{"formula": "Fe3W", "sg": "Pm-3m", "xc": "HISS", "calculated energy gap [eV]": 0.00}
{"formula": "D022 InPd3", "case": "at 5 GPa", "xc": "hybrid DFT (HSE06)", "calculated energy gap [eV]": 0.00}